DFT results

- dangling bond on a Si atom bound to one other Si and two O atoms in the vicinity of the SiO2 interface on (110) Si0.75Ge0.25 pseudomorphic to Si, 1.4 Å into the amorphous SiO2 from interface 1, total charge +1, reaction: Si-H + H in a bond of the channel → bare Si + H2: HISS + transition-state theory with a kT/h prefactor (remark: one path at one site in one model; the same calculation in HSE06 missed its lab check) log10(k_forward [s⁻¹]), ZPE included, at 125 °C -5.8, log10(k_forward [s⁻¹]), ZPE included, at 400 °C 2.1, base-10 logarithm of the reverse rate constant (s⁻¹) including zero-point energy at 125 °C -3.1, base-10 logarithm of the reverse rate constant (s⁻¹) including zero-point energy at 400 °C 3.7
- a-SiO2/a-InGaZnO4 interface with a nearby oxygen vacancy, 1.2 Å into the amorphous InGaZnO4 from interface 2, total charge +2, reaction: H in the O vacancy + H on a nearby anion → the vacancy + H2: HSE06 + transition-state theory with a kT/h prefactor (remark: one path at one site in one model; the bonds that change differ from those named; an end point may not be fully relaxed; may include a change elsewhere in the stack; more than one step, with one saddle converged; the reactants have a lower arrangement; not checked against measurements) log10(k_forward [s⁻¹]), ZPE included, at 125 °C 2.8, log10(k_forward [s⁻¹]), ZPE included, at 400 °C 7.2
- a regular Zn-O bond near the interface of amorphous Al2O3 on amorphous InGaZn4O7, 0.2 Å into the amorphous Al2O3 from interface 1, total charge 0, reaction: Zn-O + H2 → Zn-H + H-O: RPBE + transition-state theory with a kT/h prefactor (remark: one path at one site in one model; not checked against measurements) log10(k_forward [s⁻¹]), ZPE included, at 125 °C -6.5, log10(k_forward [s⁻¹]), ZPE included, at 400 °C 1.7, base-10 logarithm of the reverse rate constant (s⁻¹) including zero-point energy at 125 °C 9.9, base-10 logarithm of the reverse rate constant (s⁻¹) including zero-point energy at 400 °C 11.4
- Ge dangling bond back-bonded to three Ge atoms near the GeO2/Ge(001) interface, 1.5 Å into the Ge from interface 2, total charge +1, reaction: Ge-H → bare Ge + H in a nearby bond: HSE06 + transition-state theory with a kT/h prefactor (remark: one path at one site in one model; a carrier stays in the bands, so the reacting atoms have another charge; not checked against measurements) log10(k_forward [s⁻¹]), ZPE included, at 125 °C -12.2, log10(k_forward [s⁻¹]), ZPE included, at 400 °C -1.7, base-10 logarithm of the reverse rate constant (s⁻¹) including zero-point energy at 125 °C 5.6, base-10 logarithm of the reverse rate constant (s⁻¹) including zero-point energy at 400 °C 8.8